Simulation summary

Formula; Space group; Functional; Remark; Lowest photon energy with direct absorption coefficient α_dir ≥ 1 μm⁻¹ [eV]; Theoretical onset–gap separation (E_onset − E_gap) [eV]; Lowest photon energy with direct absorption coefficient α_dir ≥ 10 μm⁻¹ [eV]; 589 nm absorption coefficient due to k-conserving transitions [per μm]; Ideal solar conversion efficiency of a 0.5 micron thick PV cell without phonon-assisted absorption [%]
triclinic Na₃Th(PO₄)(P₂O₇); P-1; r²SCAN shifted to the HSE06 gap; -; 7.19; 0.14; 7.45; 0.00; 0.0
triclinic V₄O₅F₇; P1; r²SCAN+U shifted to the HSE06 gap; -; 2.81; 0.04; 3.14; 0.00; 6.7
monoclinic KEu(SO₄)₂·H₂O; P2₁/c; r²SCAN shifted to the HSE06 gap; -; 2.94; 0.01; 3.03; 0.00; 5.3
NH4Sn(SO4)F; P21/c; r²SCAN+rVV10 shifted to the HSE06 gap; -; 5.47; 0.18; 5.55; 0.00; 0.0
monoclinic Y₂NiPdO₆; C2/m; r²SCAN+U shifted to the HSE06 gap; -; 3.12; 0.19; 3.26; 0.00; 3.2
monoclinic C₅H₃BrN₂S; P2₁/c; r²SCAN+rVV10 shifted to the HSE06 gap; -; 4.27; 0.04; 4.28; 0.00; 0.0
orthorhombic Li₂VCl₄; Cmmm; r²SCAN+U shifted to the HSE06 gap; -; 4.75; 0.28; 5.69; 0.00; 0.0
monoclinic PuBr₃·6H₂O; P2/c; r²SCAN+rVV10 shifted to the HSE06 gap; -; 4.23; 0.67; 6.42; 0.00; 0.2
orthorhombic NaLiMnCl₄; Imma; r²SCAN+U shifted to the HSE06 gap; -; 5.98; 0.75; 6.73; 0.00; 0.0
olivine-type NaHoGeO₄; -; r²SCAN shifted to the HSE06 gap; 4f levels left out; 5.74; 0.23; 6.53; 0.00; 0.0
hexagonal Cs₃Er₂I₉; P6₃/mmc; r²SCAN+rVV10 shifted to the HSE06 gap; 4f levels left out; 3.83; 0.29; 4.25; 0.00; 0.3
monoclinic C₁₂H₁₄Cl₂N₂Zn; C2/c; r²SCAN+rVV10 shifted to the HSE06 gap; -; 5.07; 0.17; 5.12; 0.00; 0.0